r²SCAN run on O diffusion along the Σ19 (331)[1-10] symmetric tilt grain boundary in fcc Cu (remark: this method missed its lab check) finished: Ea along [1-10], with any defect formation energy included = 0.16 eV, Ea along [11-6], with any defect formation energy included = 1.21 eV, activation energy difference relative to bulk diffusion, along the easiest direction = -0.43 eV, lowest grain-boundary diffusion activation energy relative to bulk, including the segregation energy = -1.47 eV
RPBE run on Ni diffusion along the Σ5 (310)[001] symmetric tilt grain boundary in fcc Rh (remark: the same calculation in r2SCAN missed its lab check; may depend on the cell's width) finished: Ea along [1-30], with any defect formation energy included = 1.36 eV, activation energy difference relative to bulk diffusion, along the easiest direction = -1.89 eV, lowest grain-boundary diffusion activation energy relative to bulk, including the segregation energy = -2.05 eV
RPBE run on Nb diffusion along the (10-11)[1-210] symmetric tilt grain boundary in hcp Ru (remark: the same calculation in r2SCAN missed its lab check) finished: Ea along [1-210], with any defect formation energy included = 3.60 eV, Ea along [10-1-2], with any defect formation energy included = 4.26 eV, activation energy difference relative to bulk diffusion, along the easiest direction = -1.11 eV, lowest grain-boundary diffusion activation energy relative to bulk, including the segregation energy = -1.49 eV
RPBE run on interphase-boundary diffusion of N along coincidence-matched Rh(111)/Ta-terminated WC-prototype TaN(0001), commensurate 16:13 interface supercell, rotated 13.9°, TaN strained 1.5%/1.5% (remark: the same calculation in r2SCAN missed its lab check; an idealized interface) finished: Ea along [-101], with any defect formation energy included = 1.86 eV, Ea along [1-21], with any defect formation energy included = 1.86 eV, activation energy difference relative to bulk diffusion, along the easiest direction = 0.72 eV, lowest grain-boundary diffusion activation energy relative to bulk, including the segregation energy = -1.37 eV